Computed values

Formula; Space group; Case; Theory; Remark; Ionization potential [eV]
Ca₅As₄P₄(0 1 0) surface; C2/m; slab thickness = 6.0 Å; r²SCAN; -; 3.4
TlBr(11-20) surface; P6₃/mmc; slab thickness = 11.2 Å; sX-LDA; -; 5.7
CdRb₂O₂(0 0 1) surface; Pbcn; slab thickness = 9.4 Å; HSE; -; 3.9
HfMg₂O₄(1 0 0) surface; C2/m; slab thickness = 10.6 Å; mTASK; -; 6.3
orthorhombic AlYO₃(0 0 1) surface; -; slab thickness = 10.3 Å; GGA-PBEsol; -; 6.1
TlHgKTe(1 1 0) surface; F-43m; slab thickness = 8.5 Å; HSE; doubtful: the cells may differ in a second way, such as a distortion that only some of them made, so their differences needn't come from the stated change; 4.2
PuSrO₄(11-20) surface; R-3m; slab thickness = 7.8 Å; HSE; -; 5.2
SnPtS(1 0 0) surface; Pca2₁; slab thickness = 15.3 Å; HSE; -; 4.9